First-principles data

## orthorhombic Ga2GeIn2Se6Sn (Amm2), (001) biaxial strain, ε∥ = +2.25%, ε⊥ = 0
HSE06 results
density of states within about 0.4 eV of the Fermi energy: 0.336 states/eV per atom

## LaSn (Cmcm), +4.5% shear strain between [100] and [010]
SevenNet-0 (machine-learned potential) results
strain-induced change in total energy: 1.934 meV atom⁻¹
shear component of the stress tensor: 0.429 GPa

## tetragonal Ag4Sc5Zn (P4/mmm)
PET-OMAD-S (machine-learned potential) results
enthalpy of formation: -0.3 eV atom⁻¹

## Al4BAs4Sb (R3m)
PET-MAD-S 1.6 (machine-learned potential) results
GH: 39.60 GPa
E_VRH: 99.90 GPa
elastic tensor component C11: 118.7 GPa
elastic tensor component C12: 42.18 GPa
elastic tensor component C13: 37.66 GPa
elastic tensor component C33: 159.7 GPa

## tetragonal AgBaFTe (P4/nmm), fixed EuAgTeF cell
r2SCANh results
calculated bandgap: 2.6 eV

## tetragonal Ni6SiTi (P4/mmm)
rMS-RPBEl results
density of states within about 0.2 eV of the Fermi energy: 0.463 states/eV per atom

## CuIr7 (Fm-3m), -1% biaxial strain in the (001) plane
GFN1-xTB (tight binding) results
V/N: 15 Å³/atom

## trigonal Cd4S2SeTe (P3m1), under uniaxial strain of -2% in the [0001] direction
r2SCAN results
strain-induced change in total energy: 2.230 meV atom⁻¹
uniaxial normal stress (compression negative): -1.116 GPa

## orthorhombic CPbV3 (Cmcm)
PET-OMAD-S (machine-learned potential) results
bulk modulus: 144 GPa

## trigonal Al3Pt2 (P-3m1), under uniaxial strain of +1% in the [11-20] direction
EAM (force field) results
remark: doubtful: it relaxed to a cell whose proportions differ from the given one's by over 8%
strain-induced change in total energy: -0.606 meV atom⁻¹
uniaxial normal stress (compression negative): -0.905 GPa

## Pt2SiSn (Fdd2)
PBEsol results
remark: without LO-TO splitting
ω_max(Γ): 348 1/cm

## tetragonal Cr2FePt9 (P4/mmm)
r2SCAN results
calculated bandgap: 0.0 eV

## hexagonal ordered W0.25Mo0.75Se2 (P-6m2)
r2SCAN+D3(BJ) results
CBM effective mass: 0.59 mₑ

## orthorhombic Al2MgO4 (Cmcm)
evGW0@r2SCAN results
calculated Eg (direct): 8.562 eV

## trigonal Hg5STe5Zn (P3m1)
Stillinger-Weber (force field) results
GH: 16.30 GPa
E_VRH: 43.90 GPa
elastic tensor component C11: 72.71 GPa
elastic tensor component C12: 38.54 GPa
elastic tensor component C13: 33.71 GPa
elastic tensor component C33: 71.89 GPa

## CsRbMgCrH6 (P3m1), spins alternating (10-10) planes
PBEsol+SOC results
remark: doubtful: it includes the strain energy of another functional's geometry
E − E(FM start): 1.52 meV per Cr atom

## trigonal CdHg2MgS4 (P3m1), fixed MgCdHg2Se4 cell
PBEsol0 results
calculated bandgap: 1.4 eV

## monoclinic FO2RbSe (P2_1/m), (001) biaxial strain, ε∥ = +1.6%, ε⊥ = 0
HSE03 results
calculated bandgap: 5.0 eV

## orthorhombic Ir2Ni (Cmcm)
HSE06 results
calculated bandgap: 0.0 eV

## tetragonal AlFe3V2 (P4/mmm)
WC results
enthalpy of formation: -0.3 eV atom⁻¹

## tetragonal Br2Cl4CsIrRb (I-4m2), biaxially strained by +3.6% in the (001) plane
r2SCAN results
out-of-plane strain ε⊥ for the (001) orientation: -4.412 %

## tetragonal CoCr4IrSi2 (P-4m2)
SevenNet-l3i5 (machine-learned potential) results
elastic tensor component C44: 130.1 GPa
ν (Hill average): 0.370
longitudinal sound velocity vl (polycrystalline): 6.333 km s⁻¹
transverse elastic wave velocity in the polycrystal: 2.878 km s⁻¹
elastic Debye temperature θD: 422.8 K

## Ta2NiSi2 (P4/mbm)
PBEsol results
density of states within about 0.2 eV of the Fermi energy: 0.572 states/eV per atom
GH: 98.15 GPa
E_VRH: 256.0 GPa
elastic tensor component C11: 317.1 GPa
elastic tensor component C12: 136.0 GPa
elastic tensor component C13: 194.6 GPa

## cubic As4S8Si (F-43m), external pressure of 4.5 GPa
r2SCAN results
V/N: 20 Å³/atom